Computed values

r2SCAN+rVV10 predicts that Sr3SbAs [Pmmn] has a second-order elastic constant C44 of 18.9 GPa, a second-order elastic constant C55 of 29.3 GPa and a second-order elastic constant C66 of 22.7 GPa.
DFT (r2SCAN) gives Ca2Ir2Si2C [C2/m, #12] (remark: metallic, and in good metals electrons carry most of the heat) a B/G of 1.74, a longitudinal speed of sound of 5.18 km s⁻¹, a speed of sound (transverse waves) of 2.96 km s⁻¹, an average sound speed v_avg of 3.29 km s⁻¹, a Debye temp. of 379 K and a κ_ph,min of 0.93 W/(m·K).
DFT (r2SCAN) predicts that Dy4MgRh [F-43m, #216] has a V/N of 26.6 Å^3/atom.
r2SCAN + spin-orbit coupling gives Ba2PaIrO6 [Fm-3m, #225] a spin-splitting energy ΔE (VB) of 0.00 meV, a valence-band spin-splitting coefficient α of 0.00 eV Å, a CB spin splitting of 0.00 meV and a spin-splitting coefficient α_CB of 0.00 eV Å.
DFT (r2SCAN) gives YScCu4 [Immm, #71] an Y-site V_zz of -3.36 ×10²¹ V/m², an Y quadrupolar asymmetry parameter η_Q of 0.45, a Sc-site V_zz of 1.23 ×10²¹ V/m², a Sc quadrupolar asymmetry parameter η_Q of 0.91, a magnitude of the Sc quadrupole coupling constant of 6.53 MHz and a highest Sc NQR frequency of 1.27 MHz.
r2SCAN+rVV10 gives Rb2LiPbBr5 [Cmc2_1, #36] an electron DOS effective mass of 2.0 mₑ, a CB effective density of states at 300 K of 7.3e+19 cm⁻³, an energy of the next conduction band above the lowest one of 0.00 eV, a hole effective mass of 1.6 mₑ, a hole density-of-states effective mass of 2.6 mₑ and a N_v at 300 K of 1.1e+20 cm⁻³.
r2SCAN+rVV10 predicts that Ba7AgSb2O2 [I4/mmm, #139] has a density of states at the Fermi energy including spin-orbit interaction of 0.16 per eV per atom.
r2SCAN+rVV10 shifted to the HSE06 gap gives CsTlI4 [P21/c] a refractive index at 589 nm nearly normal to the bc plane of 2.46, a refractive index along the b axis at 589 nm of 2.51 and a refractive index n for 589 nm light polarised at 7° to the c axis of 2.71.
DFT (r2SCAN) predicts that Sc3Ir5B2 [P4/mbm, #127] has a (ρλ)_max (worst transport axis) of 86.9 ×10⁻¹⁶ Ω m².
DFT (r2SCAN) gives LaCr6S8 [R-3, #148] an average net Bader charge per La atom of 2.00 e, an average net Bader charge per Cr atom of 1.15 e and an average net Bader charge per S atom of -1.11 e.
DFT (r2SCAN) gives Dy2Co7B3 [P6/mmm, #191] an average net Bader charge per Dy atom of 1.52 e, an average net Bader charge per Co atom of -0.22 e and an average net Bader charge per B atom of -0.49 e.
r2SCAN+U gives kieserite-type CoSeO4·H2O an oxygen 2p occupation number per atom of 5.0 and an occupied O 2p band centre relative to the VBM of -3.46 eV.
r2SCAN+rVV10 gives Sb4Se3S3 [Pmc2_1, #26] a B/G of 1.83, a longitudinal speed of sound of 3.15 km s⁻¹, a speed of sound (transverse waves) of 1.77 km s⁻¹, an average sound speed v_avg of 1.97 km s⁻¹, a Debye temp. of 198 K and a κ_ph,min of 0.43 W/(m·K).
hybrid DFT (HSE06) gives SrAuF6 [C2/m, #12] a computed lowest direct bandgap of 2.31 eV and a computed band-gap energy (incl. SOC) of 2.20 eV.
r2SCAN+U predicts that Ca2ScPuO6 [P2_1/c, #14] has a magnitude of the Pu spin magnetic moment with spin-orbit coupling of 2.58 μ_B and a total spin moment (SOC included) of 2.84 μB per formula unit.
DFT (r2SCAN) predicts that ZrIn2 [I4_1/amd, #141] has a V/N of 22.1 Å^3/atom.